DFT results

compound & symmetry & system & theory & result \\
\hline
monoclinic PtPdIn & C2/m & sheared by +5.4% between the [010] and [001] axes & PET-OMAD-S (machine-learned potential) & lowest optical phonon at the zone centre (negative if imaginary) 69.30 cm⁻¹ \\
hexagonal RbYS$_{2}$ & P6$_{3}$/mmc & +0.75% isotropic strain within the (10-10) plane & HSE & lowest optical phonon at the zone centre (negative if imaginary) 43.61 cm⁻¹ \\
tetragonal In$_{5}$GaS$_{8}$ & I-4 & uniaxial strain ε = -2% along [110] & GGA-PBEsol & lowest optical phonon at the zone centre (negative if imaginary) 32.31 cm⁻¹ \\
MoZr3STe7 & P3m1 & - & r²SCAN+rVV10 & lowest optical phonon at the zone centre (negative if imaginary) 17.11 cm⁻¹ \\
cubic ZrCu$_{2}$Ga & Fm-3m & - & HISS+SOC & lowest optical phonon at the zone centre (negative if imaginary) 146.8 cm⁻¹ \\
double perovskite WCdBa$_2$O$_6$ & - & - & BEEF-vdW & lowest optical phonon at the zone centre (negative if imaginary) -93.65 cm⁻¹ \\
tetragonal Ca$_{6}$MgCd$_{3}$Ga$_{2}$ & I4mm & - & r²SCAN & lowest optical phonon at the zone centre (negative if imaginary) 47.34 cm⁻¹ \\
Li5InO4 & P2/m & - & GGA-PBEsol & lowest optical phonon at the zone centre (negative if imaginary) 146.0 cm⁻¹ \\
tetragonal SnNI & P4/nmm & using the CeNI cell parameters & vdW-DF2 & lowest optical phonon at the zone centre (negative if imaginary) -48.31 cm⁻¹ \\
orthorhombic GaAlBP$_{3}$ & C222$_{1}$ & - & r²SCAN & lowest optical phonon at the zone centre (negative if imaginary) 126.2 cm⁻¹; mean lattice thermal conductivity at 300 K 46.03 W/(m K); mean lattice thermal conductivity at 300 K with a single isotope of each element 47.83 W/(m K) \\
ordered Cd$_{0.25}$Hg$_{0.75}$S$_{0.25}$Se$_{0.25}$Te$_{0.5}$ & #8 & - & r²SCAN & lowest optical phonon at the zone centre (negative if imaginary) 15.67 cm⁻¹ \\
tetragonal LaMo$_{2}$Si$_{2}$C & P4/mmm & uniaxial strain ε = +1.6% along [110] & GGA-PBEsol & lowest optical phonon at the zone centre (negative if imaginary) 120.5 cm⁻¹ \\